First-principles data

Si(100)-(2×1), with one H on each dimer atom, O atom (in CH3O2; bonded to H and C) of reacted HCOOH (turned into CH3O2 (with H from the slab, on Si)), coverage 0.85 per nm² | PBEsol ΔSCF on r2SCAN+rVV10 geometries (remark: not checked against measurements; other products may be lower) | ΔEB(O 1s) referenced to gas-phase HCOOH (O bonded to H and C): -3.19 eV
amorphous InGaZnO4 quenched at 270 K/ps, H atom (of a hydroxyl; nearest O at 0.978 and 1.86 Å; its O has Zn at 2.03 Å (which has 4 O), In at 2.21 Å (6 O), In at 2.62 Å (6 O)) at an O vacancy holding two H (charge +2; as one H on metal and a hydroxyl; the missing O was bonded to 1 In, 1 Ga and 2 Zn; nearest metals Ga at 1.8 Å, Zn at 2.1 Å, In at 2.3 Å, Zn at 2.5 Å and Zn at 3.3 Å) | LAK on r2SCAN geometries (remark: such values missed their lab check, which had only other elements; a learned potential made the glass) | ²H QCC (C_Q): 0.255 MHz | quadrupolar asymmetry: 0.06
amorphous WO3 with 4.1 OH/nm² (model of the native oxide on W), reaction O-[C5H13O2Si]* + Hf(NMe2)4 → O-Hf(NMe2)3* + [C5H13O2Si]NMe2 (Hf(NMe2)4 = tetrakis(dimethylamido)hafnium) at a full inhibitor layer of trimethoxy(propyl)silane (bound by Si(nPr)(OMe)3 + H* → SiC5H13O2* + CH4O; 2.0 per nm²), 1.46 nm² surface unit cell | HSE06-D3(BJ)//r2SCAN+rVV10 (remark: not checked against measurements; from a constrained structure, not a true saddle; its electronic state is in doubt; one patch of a glass that a learned potential made) | transition-state energy referenced to the reactants at infinite separation: 1.79 eV | ETS − EIS, with the adsorbed state as initial state (IS): 2.41 eV
SiBrI* → SiBr* + I* on the Si/Ti-terminated C54-TiSi2(131) surface (lattice parameters a < b < c) | rev-vdW-DF2 (remark: not checked against measurements; a bond is so stretched that an adsorbate may be little more than its pieces) | reaction energy E_rxn, non-interacting separate adsorbates: 0.34 eV
pair of neutral Pd and Cs atoms in vacuum, lowest electronic state found, head-on collision, vs. center-of-mass energy | scalar-relativistic LDA (remark: not checked against measurements) | r_min(E = 1000 eV): 0.723 Å | r_min(E = 3000 eV): 0.523 Å
gas-phase dissociation SiH2(OiPr) → SiH2 + OiPr | PBE0-D3(BJ)//ωB97X-D3(BJ) (remark: not checked against measurements) | bond dissociation energy at 0 K: 3.81 eV
few-layer WS2 (N = 3) in the AbA BaB AbA configuration, stacking notation starts at the bottom, capitals mark anions | r2SCAN+rVV10 (remark: not checked against measurements) | CBM weight on layer 2 from the bottom: 50 % | CBM weight on layer 3 from the bottom: 25 %
O-site-doped ZnO (P63mc, [F]/([F]+[O]) = 6.25%, N_F = 2.6×10²¹ cm⁻³), neutral dopants on a regular lattice, r2SCAN cell of the dopant-free crystal, SOC off | r2SCAN meta-GGA (remark: the same calculation in HSE06 missed its lab check) | optical effective mass along the c axis (undoped host, rigid bands, same electron concentration): 0.570 m₀ | optical effective mass for E ⊥ c (pure host, rigid bands, equal electron count): 0.592 m₀